Simulation summary

According to optB88-vdW, the C54 titanium disilicide (100) surface (space group Fddd, orthorhombic) (6.0 Å film) has a density of states within about 0.2 eV of the Fermi energy of 0.715 states/eV per atom.

According to DFT-PBEsol, the In$_{5}$P$_{3}$Bi$_{2}$ (100) surface (space group I$\bar{4}$m2, tetragonal) (6.6 Å film) has a mean nearest-neighbour (NN) spacing of 2.623 angstrom, a film thickness (nucleus to nucleus) of 5.354 angstrom and a minimum nearest-neighbour distance of 2.533 angstrom.

At the MACE-MPA-0 (machine-learned potential) level, the CoCuAl$_{3}$ (11$\bar{2}$0) surface (space group P3m1, trigonal) (4.0 Å film) shows a surface energy per unit area of 1.42 J/m².

At the MACE-MPA-0 (machine-learned potential) level, MoSi$_{3}$C$_{4}$ (space group P3m1, trigonal) shows a bulk modulus B$_{0}$ of 190 GPa.

According to DFT-r2SCAN, the Mg$_{2}$Zn$_{4}$S$_{3}$Te$_{3}$ (010) surface (space group Cm, monoclinic) (18.5 Å film) has a surface energy per unit area of 0.16 J/m².

At the HSE06@PBE level, the (10-10) surface of wurtzite CdSe (space group P63mc) (7.4 Å film) shows a theoretical smallest valence-to-conduction band gap at the same k-point of 2.118 eV. Measurements on bulk CdSe (hexagonal, P63mc) find a band gap of 1.75 eV.

At the r²SCAN+D3(BJ) level, a neutral Cl interstitial in ZrCl3 (space group P63/mcm) (24-atom cell, Cl-rich) shows a formation enthalpy of -0.91 eV.

According to DFT-PBE, Ta$_{4}$CoNi (space group I422, tetragonal) has a cell volume per atom of 15.6 Å^3/atom.

At the DFT-PBEsol level, the V$_{\mathrm{Pt}}^{0}$ defect (next to 8 Pt and 4 Ru) in RuPt$_{4}$ (space group I4/mmm, tetragonal) (25-atom cell) shows a density of states within about 0.4 eV of the Fermi energy of 1.274 states/eV per atom.

According to DFT-PBEsol, the (110) surface of Mo (space group Im-3m) (4.4 Å film) has a mean nearest-neighbour (NN) spacing of 2.532 angstrom, a film thickness (nucleus to nucleus) of 1.992 angstrom and a minimum nearest-neighbour distance of 2.532 angstrom.

At the PBE+D3(BJ) level, a neutral Cs interstitial in Cs2PbO3 (space group Cmcm) (36-atom cell, from the pure elements) (remark: doubtful: it includes the strain energy of another functional's geometry) shows a formation enthalpy of 1.83 eV.

According to DFT-PBEsol, the half-Heusler MnNiAs (110) surface (10.0 Å film) (remark: doubtful: it includes the strain energy of another functional's geometry) has a surface energy per unit area of 1.54 J/m².